We ran LAK on r2SCAN geometries on an H on metal at an O vacancy holding one H (charge -1; with two electrons trapped on metals) in amorphous In-Zn oxide (In:Zn = 1:2) (remark: such values missed their lab check, which had only other elements; a learned potential made the glass; most sites may ionize in a larger cell; some sites include a lasting rearrangement of the glass; most sites are probably less stable than at charge +1) and found that its size of the quadrupole coupling C_Q of ²H (mean over the 10 sites where it's bonded to 2 Zn) is 0.059 MHz.
We ran r²SCAN on a hydroxyl's H at interstitial H (charge +1) in amorphous InGaZnO_x (In/Ga/Zn molar ratio 3/2/1) (remark: such values missed their lab check, which had only other elements; a learned potential made the glass; some sites include a lasting rearrangement of the glass) and found that its size of the quadrupole coupling C_Q of ²H (mean over the 8 sites where its O is bonded to 2 In and 1 Ga) is 0.233 MHz, its size of the quadrupole coupling C_Q of ²H (mean over the 4 sites where its O is bonded to 2 In and 1 Zn) is 0.244 MHz and its size of the quadrupole coupling C_Q of ²H (mean over the 5 sites where its O is bonded to 1 In and 1 Ga) is 0.197 MHz.
We ran LAK on r2SCAN geometries on an H on metal at an O vacancy holding two H (charge 0) in amorphous indium gallium oxide with an atomic In:Ga ratio of 1:1 (remark: such values missed their lab check, which had only other elements; a learned potential made the glass; some sites include a lasting rearrangement of the glass) and found that its size of the quadrupole coupling C_Q of ²H (mean over 16 sites) is 0.065 MHz, its size of the quadrupole coupling C_Q of ²H (lowest of 16 sites) is 0.029 MHz, its size of the quadrupole coupling C_Q of ²H (highest of 16 sites) is 0.101 MHz, its scatter (1σ) of the size of the quadrupole coupling C_Q of ²H (over 16 sites) is 0.020 MHz, its size of the quadrupole coupling C_Q of ²H (mean over the 4 sites where it's bonded to 2 In) is 0.045 MHz and its size of the quadrupole coupling C_Q of ²H (mean over the 5 sites where it's bonded to 1 In and 1 Ga) is 0.071 MHz.
We ran LAK on r2SCAN geometries on a hydroxyl's H at interstitial H (charge +1) in amorphous In-Ga oxide (In:Ga = 3:1) (remark: such values missed their lab check, which had only other elements; a learned potential made the glass; some sites aren't minima in HSE06; some sites include a lasting rearrangement of the glass) and found that its size of the quadrupole coupling C_Q of ²H (mean over 33 sites) is 0.237 MHz, its size of the quadrupole coupling C_Q of ²H (lowest of 33 sites) is 0.135 MHz, its size of the quadrupole coupling C_Q of ²H (highest of 33 sites) is 0.288 MHz, its scatter (1σ) of the size of the quadrupole coupling C_Q of ²H (over 33 sites) is 0.041 MHz, its size of the quadrupole coupling C_Q of ²H (mean over the 9 sites where its O is bonded to 2 In and 1 Ga) is 0.230 MHz and its size of the quadrupole coupling C_Q of ²H (mean over the 17 sites where its O is bonded to 3 In) is 0.233 MHz.
When an H on metal at an O vacancy holding one H (charge -1; with two electrons trapped on metals) in amorphous gallium zinc oxide with an atomic Ga:Zn ratio of 5:1 is calculated with HSE06 on r2SCAN geometries (remark: such values missed their lab check, which had only other elements; a learned potential made the glass; some sites include a lasting rearrangement of the glass), the size of the quadrupole coupling C_Q of ²H (mean over 27 sites) is 0.077 MHz, the size of the quadrupole coupling C_Q of ²H (lowest of 27 sites) is 0.039 MHz, the size of the quadrupole coupling C_Q of ²H (highest of 27 sites) is 0.111 MHz, the scatter (1σ) of the size of the quadrupole coupling C_Q of ²H (over 27 sites) is 0.019 MHz, the size of the quadrupole coupling C_Q of ²H (mean over the 8 sites where it's bonded to 1 Ga) is 0.074 MHz and the size of the quadrupole coupling C_Q of ²H (mean over the 10 sites where it's bonded to 2 Ga) is 0.087 MHz.
When a hydroxyl's H at interstitial H (charge -1; with two electrons trapped on metals) in amorphous In-Ga oxide (In:Ga = 1:5) is calculated with r²SCAN (remark: such values missed their lab check, which had only other elements; a learned potential made the glass; some sites may ionize in a larger cell; some sites aren't minima in HSE06; most sites include a lasting rearrangement of the glass; most sites are probably less stable than at charge +1), the size of the quadrupole coupling C_Q of ²H (mean over the 12 sites where its O is bonded to 1 In and 1 Ga) is 0.245 MHz and the size of the quadrupole coupling C_Q of ²H (mean over the 3 sites where its O is bonded to 1 In and 2 Ga) is 0.282 MHz.
We ran r²SCAN on an H on metal at interstitial H (charge -1) in glassy InGaZnO$_4$ (remark: such values missed their lab check, which had only other elements; a learned potential made the glass; some sites aren't minima in HSE06; some sites include a lasting rearrangement of the glass; most sites probably have a lower form) and found that its size of the quadrupole coupling C_Q of ²H (mean over 66 sites) is 0.062 MHz, its size of the quadrupole coupling C_Q of ²H (lowest of 66 sites) is 0.024 MHz, its size of the quadrupole coupling C_Q of ²H (highest of 66 sites) is 0.105 MHz, its scatter (1σ) of the size of the quadrupole coupling C_Q of ²H (over 66 sites) is 0.017 MHz and its size of the quadrupole coupling C_Q of ²H (mean over the 16 sites where it's bonded to 1 Ga and 1 Zn) is 0.066 MHz.
When an H on metal at an O vacancy holding one H (charge +1) in amorphous indium zinc oxide with an atomic In:Zn ratio of 1:1 is calculated with r²SCAN (remark: such values missed their lab check, which had only other elements; a learned potential made the glass; some sites aren't minima in HSE06; some sites include a lasting rearrangement of the glass), the size of the quadrupole coupling C_Q of ²H (mean over the 6 sites where it's bonded to 1 In and 1 Zn) is 0.048 MHz and the size of the quadrupole coupling C_Q of ²H (mean over the 3 sites where it's bonded to 1 In and 2 Zn) is 0.041 MHz.
When a hydroxyl's H at two interstitial H from a split H2 (charge 0) in amorphous indium zinc oxide with an atomic In:Zn ratio of 2:1 is calculated with HSE06 on r2SCAN geometries (remark: such values missed their lab check, which had only other elements; a learned potential made the glass), the size of the quadrupole coupling C_Q of ²H (mean over 4 sites) is 0.216 MHz, the size of the quadrupole coupling C_Q of ²H (lowest of 4 sites) is 0.173 MHz, the size of the quadrupole coupling C_Q of ²H (highest of 4 sites) is 0.272 MHz and the scatter (1σ) of the size of the quadrupole coupling C_Q of ²H (over 4 sites) is 0.041 MHz.
When an H on metal at an O vacancy holding two H (charge +2) in amorphous indium gallium oxide with an atomic In:Ga ratio of 1:2 is calculated with LAK on r2SCAN geometries (remark: such values missed their lab check, which had only other elements; a learned potential made the glass; some sites aren't minima in HSE06; some sites include a lasting rearrangement of the glass), the size of the quadrupole coupling C_Q of ²H (mean over 8 sites) is 0.070 MHz, the size of the quadrupole coupling C_Q of ²H (lowest of 8 sites) is 0.039 MHz, the size of the quadrupole coupling C_Q of ²H (highest of 8 sites) is 0.095 MHz, the scatter (1σ) of the size of the quadrupole coupling C_Q of ²H (over 8 sites) is 0.018 MHz, the size of the quadrupole coupling C_Q of ²H (mean over the 3 sites where it's bonded to 1 Ga) is 0.080 MHz and the size of the quadrupole coupling C_Q of ²H (mean over the 3 sites where it's bonded to 2 Ga) is 0.065 MHz.
When an H on metal at interstitial H (charge -1) in amorphous InGaZnO_x (In/Ga/Zn molar ratio 1/3/6) is calculated with r²SCAN (remark: such values missed their lab check, which had only other elements; a learned potential made the glass; some sites include a lasting rearrangement of the glass; most sites probably have a lower form), the size of the quadrupole coupling C_Q of ²H (mean over 32 sites) is 0.059 MHz, the size of the quadrupole coupling C_Q of ²H (lowest of 32 sites) is 0.037 MHz, the size of the quadrupole coupling C_Q of ²H (highest of 32 sites) is 0.077 MHz, the scatter (1σ) of the size of the quadrupole coupling C_Q of ²H (over 32 sites) is 0.013 MHz, the size of the quadrupole coupling C_Q of ²H (mean over the 6 sites where it's bonded to 1 Ga and 1 Zn) is 0.060 MHz and the size of the quadrupole coupling C_Q of ²H (mean over the 4 sites where it's bonded to 1 In and 1 Zn) is 0.066 MHz.
We ran r²SCAN on a hydroxyl's H at interstitial H (charge -1; with two electrons trapped on metals) in amorphous gallium zinc oxide with an atomic Ga:Zn ratio of 1:1 (remark: such values missed their lab check, which had only other elements; a learned potential made the glass; some sites may ionize in a larger cell; most sites include a lasting rearrangement of the glass) and found that its size of the quadrupole coupling C_Q of ²H (mean over 33 sites) is 0.233 MHz, its size of the quadrupole coupling C_Q of ²H (lowest of 33 sites) is 0.109 MHz, its size of the quadrupole coupling C_Q of ²H (highest of 33 sites) is 0.313 MHz, its scatter (1σ) of the size of the quadrupole coupling C_Q of ²H (over 33 sites) is 0.051 MHz, its size of the quadrupole coupling C_Q of ²H (mean over the 12 sites where its O is bonded to 1 Ga and 1 Zn) is 0.240 MHz and its size of the quadrupole coupling C_Q of ²H (mean over the 8 sites where its O is bonded to 1 Ga and 2 Zn) is 0.213 MHz.